Computed values

Formula, Symmetry, System, Theory, Result
stannite-type AZTS, -, (110) plane strained biaxially by +1%, PET-OMAD-S (machine-learned potential), lowest Γ-point phonon frequency excluding acoustic modes (imaginary reported as negative) 48.97 cm⁻¹
HfS3, P21/m, +1% uniaxial strain along [100], r²SCAN+D3(BJ), lowest Γ-point phonon frequency excluding acoustic modes (imaginary reported as negative) 70.93 cm⁻¹
AuSbS2, P-1, -, OFR2, orientationally averaged effective hole mass (harmonic average) 0.447 mₑ
Al4Ga2N3As3, Cm, uniaxial strain ∥ [100]: +1.6%, TM, density of states within about 0.4 eV of the Fermi energy 0.077 states/eV per atom
BiSeO, I4/mmm, -, PET-OMat-S (machine-learned potential), lowest Γ-point phonon frequency excluding acoustic modes (imaginary reported as negative) 51.73 cm⁻¹
BeGePAs, I212121, -, PBEsol, B_0 82 GPa
Mn2C, Pnnm, -, PET-OMat-S (machine-learned potential), ω_max(Γ) of the simulation cell 714.8 cm⁻¹
rutile tin(IV) oxide, -, uniaxial strain ∥ [110]: +0.8%, PBEsol, lowest Γ-point phonon frequency excluding acoustic modes (imaginary reported as negative) 107.8 cm⁻¹
Pb3As4, P-43m, -, PET-OMat-S (machine-learned potential), B_0 24 GPa
Pb5SrTe6, C2/m, -, HSE06, V/N 35.2 Å³ per atom
SnGeSi4, P3m1, uniaxial strain ∥ [0001]: +0.8%, r2SCAN, "density of states within about 0.4 eV of the Fermi energy 0.072 states/eV per atom; strain-induced change in total energy 0.751 meV atom⁻¹; uniaxial stress (+ tensile, − compressive) 1.294 GPa"
NbWTe4, Amm2, -, HSE06, theoretical electronic band gap 0.00 eV
IrSrGe3, I4mm, -, LDA, density of states within about 0.2 eV of the Fermi energy 0.333 states/eV per atom
GaMg2AgS4, I-42m, -, PBEsol, theoretical min. direct gap 2.075 eV
TiNb2CN2, I4/mmm, -, GAM, E_f -0.42 eV/atom
CrVZr2, R-3m, -, HSE06, density of states within about 0.4 eV of the Fermi energy 0.647 states/eV per atom; spin polarisation of the electronic states near the Fermi level -29.06 %; maximum local spin moment 3.601 μ_B